First-principles data

Task: estimate the GGA-PBEsol result for NaCrSe2 in R3m (remark: without LO-TO splitting).
Answer: top zone-centre optical mode 266 1/cm

Q: What does SevenNet-l3i5 (machine-learned potential) give for Cu2HgGeSe2Te2 in Fmm2 (remark: without LO-TO splitting)?
A: The top zone-centre optical mode is 230 1/cm.

Q: What does GGA-PBEsol give for Hf6GeAs2 in P-62m (remark: without LO-TO splitting)?
A: The top zone-centre optical mode is 290 1/cm.

Q: What does GGA-PBEsol give for Co2Cu5 in R-3m (remark: without LO-TO splitting)?
A: The top zone-centre optical mode is 311 1/cm.

Q: What does GGA-PBEsol give for ZrCo6Si6 in P6/mmm (remark: without LO-TO splitting)?
A: The top zone-centre optical mode is 513 1/cm.

Task: estimate the GGA-PBEsol result for Mg2Au3Ag3 in Immm (remark: without LO-TO splitting).
Answer: top zone-centre optical mode 258 1/cm

Task: estimate the GGA-PBEsol result for Ir6CoGa5 in Immm (remark: without LO-TO splitting).
Answer: top zone-centre optical mode 244 1/cm

Q: What does rVV10 give for Ca2HgI4 in R-3m (remark: without LO-TO splitting)?
A: The top zone-centre optical mode is 223 1/cm.

Q: What does PET-OMat-S (machine-learned potential) give for Cu2FeAlO4 in P-3m1 (remark: without LO-TO splitting)?
A: The top zone-centre optical mode is 766 1/cm.

Q: What does SevenNet-l3i5 (machine-learned potential) give for Co3Zn in R-3m (remark: without LO-TO splitting)?
A: The top zone-centre optical mode is 262 1/cm.

Q: What does SevenNet-0 (machine-learned potential) give for ZrAgAl in P-6m2 (remark: doubtful: it relaxed to a cell whose proportions differ from the given one's by over 8%; without LO-TO splitting)?
A: The top zone-centre optical mode is 254 1/cm.

Q: What does GGA-PBEsol give for AlGeP in P3m1 (remark: without LO-TO splitting)?
A: The top zone-centre optical mode is 432 1/cm.

Q: What does MACE-MPA-0 (machine-learned potential) give for Y2PdGa in Fm-3m (remark: without LO-TO splitting)?
A: The top zone-centre optical mode is 130 1/cm.

Task: estimate the GGA-PBEsol result for LaNi2Ga in P6_3/mmc (remark: without LO-TO splitting).
Answer: top zone-centre optical mode 250 1/cm

Q: What does SevenNet-0 (machine-learned potential) give for ScCr2Te4 in C2/m (remark: without LO-TO splitting)?
A: The top zone-centre optical mode is 197 1/cm.

Q: What does GGA-PBEsol give for Mg4Pt3 in R-3m (remark: without LO-TO splitting)?
A: The top zone-centre optical mode is 317 1/cm.